Computed values

single fluorine solute atom on a substitutional site 2.2 Å below the (111) surface of iridium by rev-vdW-DF2 → height of F above the clean surface's top atoms -2.72 Å, displacement of F from the lattice site 0.54 Å, distance from F to the nearest Ir 2.36 Å, Bader charge of F -0.63 e, largest displacement of a host atom 0.10 Å
bare TiN(100), reaction [CH3O]* + Hf(NMe2)4 → NMe2* + [CH3O]Hf(NMe2)3 (Hf(NMe2)4 = tetrakis(dimethylamido)hafnium) at a full inhibitor layer of trimethoxy(propyl)silane (bound by Si(nPr)(OMe)3 → SiC5H13O2* + CH3O*; 1.7 per nm²), 1.78 nm² cell by r²SCAN+rVV10 (remark: not checked against measurements; other bonds change too; the separated products may be too high) → reaction energy (from the separated reactants to the separated products) 0.67 eV
wurtzite AlN(0001) film sandwiched between two Ir(111) electrodes under short-circuit boundary conditions, 8-cation-layer film, fcc Ir electrodes strained to the film's lattice, monodomain, sharp interfaces by r²SCAN+rVV10 (remark: not checked against measurements) → out-of-plane polarization in the film's middle as a share of the bulk's 100 %
the aqueous cleavage of the Si-N bond of SiF3-NH2 (a cluster model of silicon nitride) by H3PO4, 3 further explicit waters, etchant at 1 mol/L, associative path by ωB97M-V/C-PCM//B3LYP-D4 (remark: this method missed its lab check; no saddle was found, so a constrained structure stands in for it) → Gibbs energy of the first transition state relative to the separated reactants (Si-O forms, 25 °C) 32.8 kJ/mol
gaseous HfCl3(O2CH), name: trichloro(formato)hafnium by ωB97X-D3(BJ) → smallest Cl-Hf-O angle 90 degrees, largest Cl-Hf-O angle 149 degrees, O-Hf-O angle 59 degrees
pristine W(110), reaction [C11H19O2]* + Hf(NMe2)4 → NMe2* + [C11H19O2]Hf(NMe2)3* (Hf(NMe2)4 = tetrakis(dimethylamido)hafnium) at a full inhibitor layer of 2,2,6,6-tetramethyl-3,5-heptanedione (enol) (bound by Hthd → C11H19O2* + ½ H2; 1.3 per nm²), supercell area of 1.48 nm² by r²SCAN+rVV10 (remark: not checked against measurements; from a constrained structure, not a true saddle) → transition-state energy (relative to the separated reactants) 4.14 eV, activation barrier (from the adsorbed state) 5.07 eV
Si (silicon), N–C complex (N_Si–Cᵢ), charge -1, C1 symmetry, local vibrational mode: the 2nd highest of 5 by PBEsol at r²SCAN's lattice → harmonic wavenumber (64-site cell, one k-point) 710 cm-1
amorphous In-Ga-Zn oxide (In:Ga:Zn = 1:3:6), Zn atom (bonded to 4 O; 3.49 Å from the defect) at an O vacancy holding two H (charge 0; as two H on metals; the missing O was bonded to 1 In, 1 Ga and 2 Zn; nearest metals Ga at 1.8 Å, Zn at 1.8 Å, Zn at 2.5 Å, In at 2.9 Å and Zn at 3.5 Å) by HSE06 on r²SCAN geometries (remark: such values missed their lab check; a learned potential made the glass; includes a lasting rearrangement of the glass) → quadrupole coupling C_Q of ⁶⁷Zn -16.5 MHz
adatom of hydrogen on the Al₃Ti(110) surface terminated by aluminum atoms, 1.4 × 10¹⁴ H atoms/cm², lowest-energy position by RPBE on rescaled rev-vdW-DF2 geometries (remark: the same calculation in rev-vdW-DF2 missed its lab check on pure metals) → adsorption energy (H taken from gaseous ½ H2, negative if exothermic) 0.01 eV
amorphous hydrogenated silicon nitride (SiN:H) with 20 atomic percent hydrogen (simulation cell Si₄₄N₆₂H₂₆), one H2O molecule, lowest-energy site in one cell, centered 2.04 Å from the nearest atom of the pristine glass, shortest contact O–H 1.95 Å by r²SCAN on r²SCAN+rVV10 geometries (remark: not checked against measurements; the glass is a bond-switching model; for the intact gas, which may also react with the glass) → solution energy (from the free gas, negative if bound) -0.50 eV
single interstitial Ca atom in a-Si₃N₄, charge: 0, configurational average over supercells by r²SCAN+rVV10 on r²SCAN geometries (remark: not checked against measurements; a learned potential made the glass; the guest binds to a flaw of the glass in some cells; an electronic state is unsure; a lower path may be missing) → barrier to migrate 10 Å from its lowest site 5.22 eV
hydrogen atom adsorbed on the clean (100) facet of NiO, areal density of adsorbates: 0.73 nm⁻² by RPBE-D3//r²SCAN+rVV10 (remark: not checked against measurements; no Hubbard U) → adsorption energy (negative if bound) -1.78 eV, adsorption energy (against half a free H2 molecule) 0.50 eV
ZnSe (zinc selenide), substitutional Be on the Zn site (Be_Zn), zero net charge by r²SCAN + T-matrix and Boltzmann transport (remark: this method missed its lab check; a lower structure may have been missed; this charge state may not be the stable one) → threshold defect concentration (lowering the lattice thermal conductivity at 300 K by 10%) 5.9e+19 cm⁻³
RhSi (rhodium silicide) in Pnma, off-stoichiometric, +0.2 at.% Si by PBEsol + transition-state theory with r²SCAN vibrations (remark: the same calculation in r2SCAN missed its lab check on diffusion in compounds; a lower path may exist) → Arrhenius activation energy at 300 °C of the net-transport (not tracer) diffusivity of Si (along a) 3.04 eV, log10 of the net-transport (not tracer) diffusivity of Si in cm²/s at 100 °C (along a) -43.3, log10 of the net-transport (not tracer) diffusivity of Si in cm²/s at 300 °C (along a) -29.0, log10 of the net-transport (not tracer) diffusivity of Si in cm²/s at 400 °C (along a) -25.0
breakup of the free negative ion PH(CF₃)⁻ into P(CF₃) and H⁻ fragments by ωB97M-V//ωB97X-D3(BJ) (remark: not checked against measurements) → dissociation energy at 0 K 4.65 eV
amorphous InGaZnO4, O atom (bonded to 2 In and 1 Ga; 2.62 Å from the defect) at interstitial H (charge -1; as H on metal; nearest metals In at 1.8 Å, Zn at 2.0 Å, In at 2.2 Å, In at 2.7 Å and Zn at 2.8 Å) by DFT (r2SCAN) (remark: not checked against measurements; a learned potential made the glass; usually not the lowest form at this charge; without the cell's charged background, about 0.2 eV higher per unit of positive charge; with the core hole its sign may differ) → initial-state O 1s binding-energy shift (relative to its element's mean in the defect-free film) -0.13 eV, initial-state O 1s binding-energy shift (relative to the same atom without the defect) -0.11 eV
α-AlF₃(011̄2) plus one AlF₃ unit, reaction AlI2* + F* → AlFI2(g) at the added Al atom (originally bonded to 5 F), cell area 1.92 nm² by ωB97M-V//r²SCAN+rVV10 (remark: not checked against measurements; a state may be metastable) → desorption energy of the etch product 2.95 eV
pristine Mo(110), tricarbonyl(cycloheptatriene)molybdenum adsorbed on a full inhibitor layer of aniline (bound by aniline → C6H6N* + ½ H2; 2.6 per nm²), supercell area of 1.54 nm² by r²SCAN+rVV10 → shortest distance from the molecule's O to an inhibitor's H 2.37 Å, height of the precursor's Mo above the undisturbed layer's top heavy atom 3.9 Å, net Bader charge of the adsorbed molecule -0.07 e
methylated a-SiO₂ slab modeling SiOCH, bearing 2.8 Si-CH₃ groups and 1.4 OH groups per nm², reaction [C6H14Si]H* + RuO4 → [C6H14Si]ORuO2(OH)* at a full inhibitor layer of butyl(dimethylamino)dimethylsilane (bound by SiMe2(nBu)(NMe2) + H* → SiC6H15* + C2H7N; 0.7 per nm²), supercell area of 1.45 nm² by rev-vdW-DF2//r²SCAN+rVV10 (remark: not checked against measurements; one patch of a glass that a learned potential made; the slab may have a lower form) → transition-state energy (relative to the separated reactants) 0.61 eV, activation barrier (from the adsorbed state) 0.96 eV, reaction energy (from the separated reactants to the adsorbed products) -1.00 eV
reaction Al(N(CH3)2)2* + TiCpCl3* → Al(N(CH3)2)2Cl* + TiCpCl2* on Al-terminated γ-TiAl(110) by harmonic transition-state theory on optB88-vdW//rev-vdW-DF2 (remark: the same calculation in rev-vdW-DF2 missed its lab check on barriers; close to its periodic image, so may depend on the cell's size; a lower minimum lies just before the saddle) → log10 of the forward rate constant in s⁻¹ (200 °C, per site at unit coverages) 13.0, log10 of the forward rate constant in s⁻¹ (300 °C, per site at unit coverages) 13.1, log10 of the forward rate constant in s⁻¹ (400 °C, per site at unit coverages) 13.1
hydrogen interstitial defect in a-Ga-Zn-O, Ga/Zn = 1/1, averaged over sites, Fermi level at E_C, chemical potential from ½H₂ by HISS (remark: a learned potential made the glass; not checked against measurements; some of its traps are shallow in r2SCAN, and may ionise in a larger cell) → formation energy (charge -1) 0.01 eV
α-Al2O3 in R-3c, Se on O's site by r²SCAN with HSE06 band edges (remark: a charge may not be stable; an unsure finite-size correction; the carriers may be the host's own; the host's gap may be too narrow) → transition level above valence band (+6/+5) 0.21 eV, transition level below conduction band (+6/+5) 7.90 eV
ZnO (wurtzite), Be content 41.7% of cation sites, no applied stress, one quasirandom Zn₂₈Be₂₀O₄₈ supercell, single-domain homogeneous reversal by way of the h-BN-type structure by DFT (r2SCAN) (remark: the same calculation in r2SCAN+rVV10 missed its lab check; real films switch at far lower fields) → intrinsic coercive field from the path's steepest slope (forward) 29.7 MV/cm, intrinsic coercive field from the path's steepest slope (backward) 31.2 MV/cm
gas-phase dissociative electron attachment e⁻ + Pt(acac) → Pt⁻ + acac, acac: acetylacetonato by r²SCAN-D4//ωB97X-D3(BJ) (remark: not checked against measurements) → thermochemical threshold energy at 0 K 1.03 eV
Si dangling bond (backed by three O) with added H near the interface of SiO2 on Si(001) (model 4), z = 3.3 Å into amorphous SiO₂, with z = 0 at interface 1 by hybrid DFT (HSE06) (remark: one site in one model; shallow levels aren't counted; a lower structure may be missing) → stable charge across the gap of Si 0.00 e
the reaction Al(EtCp)(CH3)* → Al(EtCp)* + CH3* on Al/Co-terminated CoAl(110) by rev-vdW-DF2 (remark: this method missed its lab check; a much lower path may exist) → activation barrier from the adsorbed reactant 1.43 eV
the reaction Ta(CH3)2Cl2* → Ta(CH3)2Cl* + Cl* on N-terminated ε-TaN(10-11) by r²SCAN+rVV10//rev-vdW-DF2 (remark: this method puts whole depositions too far uphill) → reaction energy (each species adsorbed separately) -0.81 eV
x = 1.5 composition of a-SiOₓ modeled by Si₄₄O₆₆, reaction Si-Si + HF → Si-F + H-Si of one molecule with one Si-Si bond, at one 2.33 Å bond picked as typical, with the attacked Si bonded to 1 O and 3 Si, and the leaving Si to 3 O and 1 Si at angles of 105°, 110° and 115° to the bond, in the product by r²SCAN+rVV10 (remark: the glass is a bond-switching model) → Bader charge of the attacked Si 1.52 e, Bader charge of the leaving Si 3.12 e, Bader charge of the molecule's F -0.86 e, Bader charge of the transferred H -0.68 e
monoclinic ZrO2 in P21/c, Mg on Zr's site by DFT (r2SCAN) → Bader charge of the Mg atom (defect charge 0) 1.78 e, Bader charge of the Mg atom (defect charge -2) 1.78 e
MoSi2, step along [3-31] on the (110) surface, C11b structure, unreconstructed, one layer high, from the vicinal (5 4 -3) surface with terraces 10.2 Å wide, mean over the Mo atoms with 8 neighbours within 3.13 Å by DFT (PBEsol) → outward displacement from the bulk site (normal to the vicinal surface) -0.10 Å, mean change in its bond lengths from the bulk -1.2 %, centre of its occupied d states (relative to the Fermi level) -2.39 eV
one Mo atom on free-standing monolayer 1H-WSe2 with two neighbouring Se vacancies in the upper face by rev-vdW-DF2 on r²SCAN+rVV10 geometries (remark: the same calculation in r2SCAN+rVV10 missed its lab check; the top is a crossing of two electronic states) → energy relative to the free atom (at the transition state for passing through) -1.22 eV, energy relative to an adatom on the pristine sheet (at the transition state for passing through) -0.39 eV
ferroelectric orthorhombic hafnium oxide, Mo interstitial (Moᵢ) by r²SCAN with HSE06 band edges (remark: a lower state may be missing; less sure for a partly filled d or f shell; an unsure finite-size correction; the host's gap may be too narrow) → transition level above valence band (+6/+5) 1.00 eV, transition level below conduction band (+6/+5) 5.08 eV, transition level above valence band (+5/+4) 1.42 eV, transition level below conduction band (+5/+4) 4.66 eV, transition level above valence band (+4/+3) 2.05 eV, transition level below conduction band (+4/+3) 4.03 eV